In2SSe (P-3m1, trigonal), neutral sulfur on the selenium site, biaxially strained by -1.5% in the (0001) plane, supercell of 32 atoms, pure-element chemical potentials / SevenNet-0+D3(BJ) (machine-learned potential) / E_f: -0.26 eV
layered hexagonal AlN, neutral lithium interstitial defect, 32-site supercell, μ_N at the N-rich limit / PW91 (remark: doubtful: it includes the strain energy of another functional's geometry) / E_f: 4.45 eV
AlAs4Ga2In (P3m1, trigonal), neutral arsenic on the gallium site (site 2 of 2), 32-atom cell, μ_i = μ_i(pure element) / PET-OMat-S (machine-learned potential) / E_f: 1.64 eV
Al4GaP5 (Imm2, orthorhombic), neutral gallium on the phosphorus site (next to 4 Al), 30-atom cell, μ_i = μ_i(pure element) / PBEsol+D3 (remark: doubtful: it includes the strain energy of another functional's geometry) / E_f: 3.73 eV
rutile F2Mg (P4_2/mnm, tetragonal), neutral missing fluorine atom, -2.4% biaxial (001) strain, 24-atom supercell, Mg-rich conditions / DFT (PBEsol) / E_f: 1.49 eV
As3Nb8P5 (Cm, monoclinic), neutral arsenic self-interstitial, 32-atom cell, μ_i = μ_i(pure element) / DFT (PBEsol) / E_f: 3.96 eV
SnBiSbTe4 (R3m), neutral Bi-on-Te antisite (next to 3 Bi), 28-atom cell, from the pure elements / DFT-LDA (remark: doubtful: it includes the strain energy of another functional's geometry) / E_f: 0.55 eV
N4Nb3Ta (P-6m2, hexagonal), neutral missing nitrogen atom (next to 6 Nb), 32-atom cell, μ_i = μ_i(pure element) / r2SCAN meta-GGA / E_f: 3.41 eV
H4LaSc (R-3m, rhombohedral), neutral missing lanthanum atom, 24-atom cell, μ_i = μ_i(pure element) / PET-OMat-S (machine-learned potential) / E_f: 2.79 eV
Sb4SeTe5 (P-1), neutral Te vacancy (site 3 of 3), 30-atom cell, from the pure elements / r2SCAN+D3(BJ) (remark: doubtful: it includes the strain energy of another functional's geometry) / E_f: 1.66 eV
MgO6Sb2 (P4_2/mnm, tetragonal), neutral missing magnesium atom, 36-atom cell, μ_i = μ_i(pure element) / r2SCAN meta-GGA / E_f: 10.78 eV
Bi2SSb2Te5 (P1, triclinic), neutral missing tellurium atom (site 1 of 5), 30-atom cell, μ_i = μ_i(pure element) / DFT (PBEsol) (remark: doubtful) / E_f: 1.27 eV
GaGeV6 (Pm-3, cubic), neutral gallium on the germanium site, 32-atom cell, μ_i = μ_i(pure element) / MACE-MPA-0 (machine-learned potential) / E_f: 0.51 eV
As3Ga5P2 (Cm, monoclinic), neutral missing arsenic atom (site 1 of 2), 30-atom cell, μ_i = μ_i(pure element) / DFT-LDA (remark: doubtful: it includes the strain energy of another functional's geometry) / E_f: 3.49 eV
Ba2O6SnTi (Fm-3m, cubic), neutral tin on the titanium site, 40-atom cell, μ_i = μ_i(pure element) / DFT-LDA / E_f: 4.96 eV
Mo4SSe7 (Pm, monoclinic), neutral missing selenium atom (site 2 of 7), 24-atom cell, μ_i = μ_i(pure element) / PBE+D3(BJ) / E_f: 3.09 eV
AlGa2P3 (I-4m2, tetragonal), neutral missing phosphorus atom (next to 2 Al and 2 Ga), 30-atom cell, μ_i = μ_i(pure element) / r2SCAN meta-GGA (remark: doubtful: it includes the strain energy of another functional's geometry) / E_f: 4.24 eV
HfN6Ti4Zr (C2/m, monoclinic), neutral missing titanium atom (site 1 of 2), 24-atom cell, μ_i = μ_i(pure element) / PET-OMAD-S (machine-learned potential) / E_f: 3.71 eV
Ge3Si (P3m1, trigonal), neutral missing silicon atom, 36-site supercell, μ_Ge at the Ge-rich limit / DFT (PBEsol) (remark: doubtful) / E_f: 2.26 eV
SiSn (Ama2, orthorhombic), neutral missing tin atom (next to 2 Si and 2 Sn), 48-site supercell, μ_Sn at the Sn-rich limit / DFT (PBEsol) / E_f: 0.46 eV
Cd2SeTe (R3m, rhombohedral), neutral selenium on the tellurium site, biaxially strained by -1.2% in the (0001) plane ({111} in cubic notation), cell of 28 atoms, elemental reference states / LAK (remark: doubtful: it includes the strain energy of another functional's geometry) / E_f: -0.64 eV
As2GaIn2Sb (P3m1, trigonal), neutral arsenic self-interstitial, 36-atom cell, μ_i = μ_i(pure element) / DFT (PBE) / E_f: 2.23 eV
Al2In2N6ScY (P3m1, trigonal), neutral missing nitrogen atom (site 2 of 6), 36-atom cell, μ_i = μ_i(pure element) / SevenNet-0+D3(BJ) (machine-learned potential) / E_f: 1.81 eV
GeSb2Se4, neutral germanium on the antimony site (site 2 of 2) in a sheet, 28-atom cell, μ_i = μ_i(pure element) / MACE-MPA-0 (machine-learned potential) (remark: doubtful: it includes the strain energy of another functional's geometry) / E_f: -0.12 eV
Sc2Zn2InGaO8 (Cm), neutral Sc vacancy (site 2 of 2), 28-atom cell, from the pure elements / PET-OMat-S+D3(BJ) (machine-learned potential) / E_f: 11.81 eV
As3Ga4P (Amm2, orthorhombic), neutral phosphorus self-interstitial, 32-atom cell, μ_i = μ_i(pure element) / PBE+D3 (remark: doubtful: it includes the strain energy of another functional's geometry) / E_f: 3.48 eV
Cd2Mn3O8 (P6_3mc, hexagonal), neutral missing oxygen atom (next to 1 Cd and 3 Mn), 26-atom cell, μ_i = μ_i(pure element) / DFT (PBE) / E_f: 3.74 eV
GeN8Si5 (Pm, monoclinic), neutral missing nitrogen atom (site 2 of 8), 28-atom cell, μ_i = μ_i(pure element) / DFT (PBEsol) (remark: doubtful) / E_f: 5.27 eV
O2Si (C2, monoclinic), neutral missing oxygen atom (site 4 of 5), 24-site supercell, μ_O at the O-rich limit / DFT (PBEsol) (remark: doubtful) / E_f: 5.70 eV
gamma-Nb5Si3, neutral niobium self-interstitial, 32-site supercell, μ_Si at the Si-rich limit / DFT (PBE) / E_f: 3.71 eV
rhombohedral graphite (C) (R-3m), neutral Li interstitial, under -0.75% of biaxial strain in the (0001) plane, 32-atom cell, from the pure elements / vdW-DF (remark: doubtful: it includes the strain energy of another functional's geometry) / E_f: 0.28 eV
Al4PAs2Sb (Pmm2), neutral Sb vacancy, 32-atom cell, from the pure elements / DFT (PBE) (remark: doubtful: it includes the strain energy of another functional's geometry) / E_f: 2.63 eV